Calculated properties

GaAl2 intermetallic (P-3m1), +2.4% biaxial strain in the (0001) plane, other dimensions held
functional: DFT-LDA
density of states within about 0.2 eV of the Fermi energy: 0.391 states/eV per atom
avg. Fermi velocity v_F: 13.78 10⁵ m/s
strain energy E_s: 8.438 meV atom⁻¹
mean biaxial stress (tension positive): 3.098 GPa

indium gallium antimonide (InGaSb2) (Pmmn)
functional: DFT (PBE)
density of states within about 0.2 eV of the Fermi energy: 0.511 states/eV per atom

In3PSb2 (I4/mmm)
functional: revPBE
density of states within about 0.2 eV of the Fermi energy: 0.586 states/eV per atom

Ag2Cu3NiSn2 (Pm), +1.5% biaxial strain in the (100) plane
functional: DFT (PBE)
density of states within about 0.2 eV of the Fermi energy: 0.383 states/eV per atom
mean biaxial stress (tension positive): 1.561 GPa

sodium antimonide (NaSb) (P4/mmm)
functional: WC
density of states within about 0.2 eV of the Fermi energy: 0.306 states/eV per atom
avg. Fermi velocity v_F: 11.72 10⁵ m/s

RbMoRuAs2 (I-4m2)
functional: DFT (r2SCAN)
density of states within about 0.2 eV of the Fermi energy: 0.542 states/eV per atom

Li2PtCd intermetallic (F-43m), on the lattice of Li2PtGa
functional: DFT (PBE)
density of states within about 0.2 eV of the Fermi energy: 0.280 states/eV per atom
avg. Fermi velocity v_F: 8.669 10⁵ m/s
elastic modulus C11: 126.5 GPa
elastic modulus C12: 129.3 GPa
elastic modulus C44: 41.40 GPa

CrWP2Cl2 (P-6m2)
functional: rev-vdW-DF2
density of states within about 0.2 eV of the Fermi energy: 0.830 states/eV per atom

1T-RhTe2, +2.4% biaxial strain in the (0001) plane, other dimensions held
functional: PBE+rVV10L
density of states within about 0.2 eV of the Fermi energy: 0.589 states/eV per atom
avg. Fermi velocity v_F: 5.750 10⁵ m/s
strain energy E_s: 13.25 meV atom⁻¹
mean biaxial stress (tension positive): 3.386 GPa

tantalum vanadium nitride (TaVN2) (Imm2)
functional: DFT (PBEsol)
remark: doubtful
density of states within about 0.2 eV of the Fermi energy: 0.096 states/eV per atom

PdCuNiSn intermetallic (F-43m), at 2.5 GPa
functional: vdW-DF
density of states within about 0.2 eV of the Fermi energy: 0.574 states/eV per atom
avg. Fermi velocity v_F: 6.215 10⁵ m/s

MnPtAgPb intermetallic (F-43m)
functional: r2SCAN+rVV10
density of states within about 0.2 eV of the Fermi energy: 0.334 states/eV per atom
avg. Fermi velocity v_F: 7.621 10⁵ m/s
DOS spin polarization near E_F: -15.29 %
maximum local spin moment: 4.203 μ_B

Ta2Co intermetallic (I4/mcm)
functional: WC
density of states within about 0.2 eV of the Fermi energy: 0.876 states/eV per atom

palladium ruthenium silicide (PdRu3Si2) (P-3m1), at 3 GPa
functional: DFT (PBE)
density of states within about 0.2 eV of the Fermi energy: 0.652 states/eV per atom

titanium tungsten cobalt silicide (Ti2WCoSi4) (Pm)
functional: DFT (PBEsol)
density of states within about 0.2 eV of the Fermi energy: 0.530 states/eV per atom

MoNbS2Se2 (P3m1), -0.8% biaxial strain in the (0001) plane
functional: PBE+D3(BJ)
density of states within about 0.2 eV of the Fermi energy: 0.462 states/eV per atom
strain energy E_s: 1.987 meV atom⁻¹
mean biaxial stress (tension positive): -1.866 GPa